{"formula": "NbVSi", "sg": "P-62m", "xc": "DFT-r2SCAN", "total magnetic moment per atom [μ_B/atom]": 0.42}
{"formula": "AcCoBr", "sg": "P-3m1", "xc": "r2SCAN+rVV10", "remark": "the magnetic order is undecided", "total magnetic moment per atom [μ_B/atom]": 0.39}
{"formula": "zinc-blende InSb", "sg": "F-43m", "xc": "r2SCAN+rVV10", "total magnetic moment per atom [μ_B/atom]": 0.00}
{"formula": "Ba2CoN2", "sg": "I4/mmm", "xc": "DFT-PBE", "total magnetic moment per atom [μ_B/atom]": 0.00}
{"formula": "PbPt2I6", "sg": "I4/mcm", "xc": "r2SCAN+rVV10", "total magnetic moment per atom [μ_B/atom]": 0.00}
{"formula": "KZnN", "sg": "I4/mmm", "xc": "DFT-r2SCAN", "total magnetic moment per atom [μ_B/atom]": 0.00}
{"formula": "SnP3", "sg": "R-3m", "xc": "optB86b-vdW", "total magnetic moment per atom [μ_B/atom]": 0.00}
{"formula": "SrCa2BN3", "sg": "P4/mmm", "xc": "DFT-r2SCAN", "total magnetic moment per atom [μ_B/atom]": 0.00}
{"formula": "BiFeO3", "sg": "P4mm", "lab value": "BiFeO3 (perovskite): saturation moment per atom 0.01 μB (in a saturating field, 5 K, weak ferromagnetism of canted antiferromagnet, epitaxial film, SQUID magnetometry)", "xc": "r2SCAN+rVV10", "total magnetic moment per atom [μ_B/atom]": 0.00}
{"formula": "LaBC2N2", "sg": "R-3m", "xc": "DFT-r2SCAN", "total magnetic moment per atom [μ_B/atom]": 0.00}
{"formula": "Hg4SO4", "sg": "C222", "xc": "DFT-r2SCAN", "total magnetic moment per atom [μ_B/atom]": 0.00}
{"formula": "LiPbF3", "sg": "Pm-3m", "xc": "DFT-r2SCAN", "total magnetic moment per atom [μ_B/atom]": 0.00}
{"formula": "Lu3Co2Ir5B2", "sg": "Cm", "xc": "DFT-r2SCAN", "total magnetic moment per atom [μ_B/atom]": 0.31}
{"formula": "KAg2SbS4", "sg": "I-42m", "xc": "DFT-r2SCAN", "total magnetic moment per atom [μ_B/atom]": 0.00}
{"formula": "BeAl2O4", "sg": "P-4", "xc": "DFT-PBE", "total magnetic moment per atom [μ_B/atom]": 0.00}
{"formula": "Co2Ni2B", "sg": "Ibam", "xc": "DFT-r2SCAN", "total magnetic moment per atom [μ_B/atom]": 0.80}
{"formula": "Cs2ThCl6", "sg": "Fm-3m", "xc": "r2SCAN0", "total magnetic moment per atom [μ_B/atom]": 0.00}
{"formula": "Ca4Cu3Zn2P5", "sg": "P6_3/mmc", "xc": "DFT-r2SCAN", "total magnetic moment per atom [μ_B/atom]": 0.00}
{"formula": "MgMnS2", "sg": "Pmma", "xc": "r2SCAN+rVV10", "total magnetic moment per atom [μ_B/atom]": 0.00}
{"formula": "Mg3ZnO4", "sg": "C2/m", "xc": "r2SCANh", "total magnetic moment per atom [μ_B/atom]": 0.00}
{"formula": "YNi4B4", "sg": "P42/nmc", "xc": "DFT-r2SCAN", "total magnetic moment per atom [μ_B/atom]": 0.00}
{"formula": "(NO2)ClO4", "sg": "C2/c", "xc": "r2SCAN+D4", "total magnetic moment per atom [μ_B/atom]": 0.00}
{"formula": "LuPdP", "sg": "P-62m", "xc": "DFT-r2SCAN", "total magnetic moment per atom [μ_B/atom]": 0.00}
{"formula": "RbSr2Br5", "sg": "I4/mcm", "xc": "r2SCAN+rVV10", "total magnetic moment per atom [μ_B/atom]": 0.00}